DFT results

gas-phase reaction SnH3Me → SnH2 + CH4
functional: ωB97M(2)//PBE0-D3(BJ)
remark: not checked against measurements
reaction enthalpy at 298 K: 57.5 kJ/mol

Si(110), with one H on each top Si atom, reaction Si-H* + SiH4 → Si-SiH3* + H2, 1.25 nm² cell
functional: optB88-vdW//r2SCAN+rVV10
remark: r2SCAN+rVV10 missed its lab check on barriers; a lower path may exist
activation barrier (from the adsorbed state): 2.61 eV
transition-state energy (relative to the separated reactants): 2.40 eV

wurtzite AlN with 33.3% In on the cation sublattice, (0001) film, equibiaxial strain -3%, one SQS realization, cell contents Al$_{32}$In$_{16}$N$_{48}$
functional: r²SCAN
remark: the same calculation in r2SCAN+rVV10 missed its lab check
optical permittivity perpendicular to c: 4.89
optical permittivity along c: 5.24

gas-phase ion-pair formation e⁻ + InMe3(CO) → InMe3⁻ + CO⁺ + e⁻
functional: B2GP-PLYP-D3(BJ)//ωB97X-D3(BJ)
remark: not checked against measurements
thermochemical threshold energy at 0 K: 14.02 eV

wurtzite AlN in P63mc, Cr on Al's site, charge +1, 2 unpaired electrons, no free-carrier scattering, 1e20 defects/cm³, 300 K, relaxation-time approximation
functional: r2SCAN + T-matrix and Boltzmann transport
remark: this method missed its lab check on dopants that give free carriers; the defect's scattering is probably a little low; leaves out scattering by the defect's spin or reorientation
phonon frequency (below which 50% of the heat is carried): 3.7 THz
phonon mean free path (below which 50% of the heat is carried): 520 nm

aqueous cleavage of the Ge-N bond of Ge(OH)3-NHGeH3 (a cluster model of germanium oxynitride) by F⁻, plus 3 explicit H2O, etchant conc. 1 M, proceeding associatively
functional: ωB97M-V/SMD//B3LYP-D4
remark: this method missed its lab check
Gibbs energy of the reactant complex relative to the separated reactants (25 °C): 23.4 kJ/mol
Gibbs energy of the first transition state relative to the separated reactants (Ge-F forms, 25 °C): 31.1 kJ/mol
Gibbs energy of the first intermediate relative to the separated reactants (adduct, 25 °C): 15.6 kJ/mol
Gibbs energy of the second transition state relative to the separated reactants (H transfer, 25 °C): 48.6 kJ/mol
Gibbs energy of the second intermediate relative to the separated reactants (adduct, 25 °C): 43.6 kJ/mol
Gibbs energy of the third intermediate relative to the separated reactants (adduct, 25 °C): 31.4 kJ/mol

RuSi in Pm$\bar{3}$m, silicon vacancy
functional: GGA-PBEsol
remark: the same calculation in r2SCAN missed its lab check on diffusion in compounds
effective formation energy (stoichiometric crystal at 300 °C): 0.84 eV

clean Ru(0001), reaction MoF6 → MoF5* + F*, simulation cell cross-section 1.01 nm²
functional: rev-vdW-DF2//r2SCAN+rVV10
remark: not checked against measurements
reaction energy (from the separated reactants to the adsorbed products, with the surface annealed): -2.03 eV

clean GaP(110) with adsorbed SiH$_{4}$, adsorbed as the whole molecule, 0.80 per square nanometre
functional: r2SCAN+rVV10
shortest bond from adsorbate H to surface Ga: 2.05 Å
largest change in Si-H bond length on adsorption: 0.031 Å

HF surface species on a CoSi$_{2}$(111) slab with silicon termination
functional: r2SCAN+rVV10//rev-vdW-DF2
remark: the same calculation in rev-vdW-DF2 missed its lab check
adsorption energy (negative if bound): -0.23 eV

ZnEt2 adsorbed on bare cubic TaN(100), distorted, adsorbed as the whole molecule, 0.65 per square nanometre
functional: vdW-DF2
remark: the thin slab distorts; the surface is metastable, as it has a lower form
shortest bond from adsorbate Zn to surface Ta: 3.24 Å

[MoO$_{4}$]²⁻ + C$_{6}$H$_{6}$O$_{2}$ ⇌ [MoO$_{3}$(C$_{6}$H$_{4}$O$_{2}$)]²⁻ + H$_{2}$O in water, ligand, in any protonation state: catecholate
functional: PBE0-D3(BJ)/SMD//B3LYP-D4 with no outer waters
remark: not checked against measurements, and ωB97M-V/SMD's mean absolute error on binding constants is 8.1 log units
log10 of the equilibrium constant at 25 °C: 1.9

low-density a-InGaZnO$_{4}$ (ρ = 5.24 g/cm³), Ga atom (bonded to 4 O at 1.81 to 1.94 Å), defect-free, melt-quenched sample 7
functional: r2SCAN with semicore states
remark: such values missed their lab check; a learned potential made the glass; the sign means little, as η is near 1
quadrupole coupling C_Q of ⁷¹Ga: 25.4 MHz

GaN(10-10), with one F on each top Ga and one H on each top N
functional: r2SCAN ΔSCF on r2SCAN+rVV10 geometries
remark: its lab check passed, but had no case like this; its calibration, in a metal, may not carry over
core-level Ga 2p3/2 binding energy (interior line, about 6 Å deep, from the vacuum level, calibrated to one measured line): 1123.67 eV

vacancy-compensated Al-doped HfO$_{2}$ (monoclinic, P21/c) with 18.8% Al on cation sites and 4.69% vacancies on O sites, stress-free, Hf$_{26}$Al$_{6}$O$_{61}$ SQS supercell, one configuration
functional: GGA-PBEsol
remark: not checked against measurements
mean optical permittivity: 4.61

bare Mo(110), N atom (bonded to N, and to 3 Mo of the surface; one of 2 alike) of intact adsorbed N2, coverage 0.89 per nm²
functional: RPBE ΔSCF on r2SCAN+rVV10 geometries
remark: not checked against measurements
core-level N 1s binding-energy shift (relative to N bonded to N in gaseous N2, after adding the adsorbate-free surface's work function): -6.82 eV

zinc-blende Si$_{0.5}$Ge$_{0.5}$, carbon interstitial, an ordered alloy, charge -1, Cs symmetry, local vibrational mode: the 3rd highest of 3, mostly of atoms other than the defect's C
functional: r²SCAN
share of the mode's kinetic energy (on a Si 1.77 Å from the defect's C): 0.47
share of the mode's kinetic energy (on a Si 1.78 Å from the defect's C): 0.38
share of the mode's kinetic energy (on a Ge 1.87 Å from the defect's C): 0.07
share of the mode's kinetic energy (on the defect's C): 0.03

CuAu in P4/mmm, slip by 1/2[1-10] on (111)
functional: r²SCAN
slip vector length: 2.864 Å

bare Ir(111), surface Ir atom (bonded to 9 Ir, and to I of the adsorbate; 0.1 Å above the adsorbate-free surface's top heavy atom; one of 2 alike) beside intact adsorbed SiH2I2, coverage 0.98 per nm²
functional: RPBE ΔSCF on r2SCAN+rVV10 geometries
remark: its lab check passed, but had no case like this; at best metastable, as a reacted form is lower
core-level Ir 4f7/2 binding energy (from the Fermi level, calibrated to one measured line): 60.50 eV
core-level Ir 4f7/2 binding-energy shift (relative to the substrate's own line): -0.30 eV

the reaction CH3CCH* → CH3CC* + H* on Al/Ni-terminated NiAl(110) precovered with 12.8 Al per nm², 0.94 nm² cell
functional: optB88-vdW//rev-vdW-DF2
remark: not checked against measurements
reaction energy (each species adsorbed separately): 0.67 eV

W-terminated WC-type WC(0001) / fcc Cu(111) junction, lower crystal first, 3:4 ratio of surface cells, max. strain 0.1%, 30° between close-packed directions of adjacent crystals
functional: RPBE
remark: the same calculation in r2SCAN missed its lab check; an idealized interface
work of adhesion (between the lower WC and the upper Cu): 2.77 J/m²

C in Fd-3m, Li on C's site, charge +1, 2 unpaired electrons, Li relaxed off the site
functional: r2SCAN + T-matrix
remark: not checked against measurements; leaves out scattering by the defect's spin or reorientation; rough, as an atom is too loosely held to be harmonic
resonant phonon-scattering frequency: 5.1 THz

o-HfO$_{2}$ in Pca2$_{1}$, gold interstitial
functional: r2SCAN with HSE06 band edges
remark: a lower state may be missing; spin-orbit coupling matters here, and is left out; less sure for a partly filled d or f shell; the carriers may be the host's own; an unsure finite-size correction; a charge may not be stable; the host's gap may be too narrow
transition level above valence band (+4/+3): 0.39 eV
transition level below conduction band (+4/+3): 5.70 eV

layered hexagonal GaN (layers constrained to be planar) doped with 6.25% Be on the cation sublattice and charge-compensated by 2.08% vacancies on the N sublattice, stress-free, Ga$_{45}$Be$_{3}$N$_{47}$ SQS supercell, one configuration
functional: r²SCAN
remark: not checked against measurements
lattice constant a: 3.287 Å
lattice constant c: 4.713 Å

amorphous InZnO_x (In/Zn = 1/3), O atom (bonded to 2 In and 2 Zn; 2.75 Å from the defect) at an O vacancy holding one H (charge +1; as H on metal; the missing O was bonded to 2 In and 1 Zn; nearest metals Zn at 1.8 Å, In at 2.1 Å, Zn at 2.7 Å, In at 2.7 Å and Zn at 2.9 Å)
functional: LAK on r2SCAN geometries
remark: such values missed their lab check; a learned potential made the glass; includes a lasting rearrangement of the glass; the sign means little, as η is near 1
quadrupole coupling C_Q of ¹⁷O: 1.22 MHz

an O vacancy near the interface of amorphous HfO2 on monolayer WSe2, 2.0 Å into the amorphous HfO2 from interface 2, at a site bonded to 3 Hf
functional: r2SCAN+rVV10
remark: one site in one model; the defect moves or rebonds away from this site; a lower structure may be missing; the same calculation in HSE06 missed its lab check
transition level above valence band of monolayer WSe2 (+2/0): 0.45 eV

the aqueous oxidation of the Si-H bond of Si(GeH3)3-H (a cluster model of SiGe) by peracetic acid, 3 further explicit waters, etchant at 1 mol/L, one-step oxidation
functional: PBE0-D3(BJ)/SMD//B3LYP-D4
remark: this method missed its lab check; the change with temperature is unreliable; B3LYP-D4 and ωB97M-V disagree, so the saddle may be misplaced
log10 of the Eyring rate per bond in s⁻¹ (80 °C, 1 mol/L of etchant): -4.5

3C-SiC in F-43m, Nb on Si's site, charge +1, no free-carrier scattering, 1e20 defects/cm³
functional: HSE06 (partly with r2SCAN force constants) + T-matrix and Boltzmann transport
remark: the same calculation in r2SCAN missed its lab check on dopants that give free carriers; the defect's scattering is probably a little low; may not be converged in the phonon mesh; from a small supercell, whose images affect the defect strongly
lattice thermal conductivity at 300 K (with only the defect's force-constant change): 326 W/(m K)

gas-phase reaction MoOF4 + cyclo[CH2SiH2CH2SiH2] → MoO(CH2SiH2CH2SiH2F)F3, second reactant: a molecular model of a carbosilane ring of two Si; surface modeled: a low-k organosilicate
functional: ωB97M-V//ωB97X-D3(BJ) (ωB97X-V for some structures)
remark: not checked against measurements
activation enthalpy at 298 K (from separated reactants, singlet path): 83.5 kJ/mol

clean W(110), reaction HfCp(OMe)3 → C8H13HfO3* + H* (by C-H scission; HfCp(OMe)3 = (cyclopentadienyl)trimethoxohafnium) at a full inhibitor layer of bis(dimethylamino)dimethylsilane (bound by SiMe2(NMe2)2 → SiC4H12N* + C2H6N*; 1.3 per nm²), simulation cell cross-section 1.48 nm²
functional: optB88-vdW//r2SCAN+rVV10
remark: not checked against measurements
transition-state energy (relative to the separated reactants): 0.73 eV
activation barrier (from the adsorbed state): 1.52 eV
shift of the transition-state energy by the inhibitor (inhibited less uninhibited surface, each at its best site): 3.17 eV
reaction energy (from the separated reactants to the adsorbed products): 0.00 eV

fluorinated monoclinic ZrO2(-111), with 18.0 F per nm², etch step *ZrF4 + *O + HF(g) + HF(g) → *ZrF4-F + *O-H + HF(g) (HF splitting its H-F bond over ZrF4 and O, with a second HF as the proton's relay), at a site with one Zr that starts bonded to O at 1.97, O at 1.99, O at 2.24, F at 2.02, F at 2.07, F at 2.16 and F at 2.36 Å, 1.33 nm² cell
functional: r2SCAN+rVV10
remark: the surface is metastable, as it has a lower form
length of the new Zr-F bond in the product: 1.96 Å
length of the new O-H bond in the product: 1.00 Å

C54 TiSi$_{2}$, silicon-vacancy-assisted migration of silicon-site arsenic, path: the lowest for long-range travel along one line
functional: RPBE
remark: a rival form or path lies close; not checked against measurements
migration volume (positive if pressure raises the barrier): 4.0 Å³
slope of the migration barrier with tensile biaxial strain in the (001) plane: -59 meV/%
slope of the migration barrier with tensile strain under uniaxial stress along [100]: -24 meV/%